formula & symmetry & system & method & result & lab value \\
\hline
rock-salt LaTe & Fm-3m & - & r²SCAN+rVV10 & crystallographic density D$_x$ 6.54 g/cm^3; energy above the lowest-energy combination of other phases -110 meV atom⁻¹; electronic DOS g(E$_F$) 0.70 per eV per atom & density 6.68 g/cm³ (cubic, theoretical density) \\
Y2MnCrO7 & Imma & - & r²SCAN+U & crystallographic density D$_x$ 5.38 g/cm^3; energy above the lowest-energy combination of other phases 18 meV atom⁻¹ & - \\
cubic Laves phase HfW$_2$ & - & - & DFT-PBE & crystallographic density D$_x$ 16.40 g/cm^3; energy above the lowest-energy combination of other phases -165 meV atom⁻¹; cohesive energy per atom 7.90 eV/atom; electronic DOS g(E$_F$) 0.41 per eV per atom & density 16.8 g/cm³ (approximate) \\
IrO$_5$PtSr$_2$ & No. 123 & - & DFT-r2SCAN & formation energy from the elements -1.7 eV/atom & - \\
CaMoO$_7$W & No. 1 & - & DFT-r2SCAN & average volume per atom 13 Å^3/atom & - \\
NbGa5 & I4/mmm & - & DFT-PBE & formation energy from the elements -0.2 eV/atom & - \\
Fe$_2$P$_2$Zr & No. 139 & - & DFT-r2SCAN & site magnetic moment (max.) 0.23 μ_B; magnetisation μ$_{0M}$ 0.00 T; magnitude of the spin polarization at the Fermi level 0.0 %; energy advantage of parallel spin alignment over the best alternative arrangement -0.3 meV per magnetic atom & - \\
MgB4C2N2 & P21212 & - & DFT-HSE06 & calculated energy band gap 2.4 eV & - \\
spessartine (Al$_2$Mn$_3$O$_{12}$Si$_3$) & - & - & r²SCAN+U & crystallographic density D$_x$ 4.19 g/cm^3; energy above the lowest-energy combination of other phases -21 meV atom⁻¹ & density 4.2 g/cm³ (spessartine garnet, natural mineral) \\
calcium chromite spinel & - & - & DFT-PBE & crystallographic density D$_x$ 4.16 g/cm^3; cohesive energy per atom 5.49 eV/atom & CaCr2O4 (phase not stated): density 4.8 g/cm³ (pycnometry) \\
In$_2$Se$_4$Sr & No. 97 & - & DFT-HSE06 & calculated E$_g$ (direct) 2.70 eV & - \\
CrPSr & No. 129 & - & DFT-r2SCAN & average volume per atom 22 Å^3/atom & - \\
Sr3LaN6 & R3c & - & DFT-r2SCAN & crystallographic density D$_x$ 5.20 g/cm^3; energy above the lowest-energy combination of other phases 144 meV atom⁻¹; cohesive energy per atom 4.49 eV/atom; electronic DOS g(E$_F$) 0.23 per eV per atom & - \\
GaSeCl & Pnnm & - & DFT-PBE & average volume per atom 31 Å^3/atom & - \\
caesium tantalate & No. 221 & - & DFT-r2SCAN & calculated energy band gap 2.3 eV & - \\
F$_5$V$_2$ & No. 15 & - & r²SCAN+U & average volume per atom 12 Å^3/atom & - \\
CoLi$_3$NbO$_5$ & No. 1 & - & r²SCAN+U & average volume per atom 9 Å^3/atom & - \\
HgK$_2$S$_2$ & No. 57 & - & DFT-r2SCAN & formation energy from the elements -1.0 eV/atom & - \\
AuGaMg & No. 189 & spin polarisation off & DFT-r2SCAN & G-modulus 34 GPa; E 90 GPa & - \\
palladium dinitrate & No. 14 & - & r²SCAN+rVV10 & crystallographic density D$_x$ 3.63 g/cm^3; energy above the lowest-energy combination of other phases -32 meV atom⁻¹; cohesive energy per atom 3.81 eV/atom & - \\
FeNi & No. 62 & - & DFT-PBE & formation energy from the elements 0.0 eV/atom & - \\
PbTe$_3$Tl$_4$ & No. 140 & - & DFT-PBE & net spin moment 0.0 μB per atom & - \\
Ba$_3$O$_4$Sn$_2$Te$_3$ & No. 160 & - & r²SCAN+rVV10 & crystallographic density D$_x$ 5.52 g/cm^3; energy above the lowest-energy combination of other phases 113 meV atom⁻¹; cohesive energy per atom 4.65 eV/atom & - \\
H$_3$La$_2$N & No. 164 & - & HSEsol & formation energy from the elements -1.0 eV/atom & - \\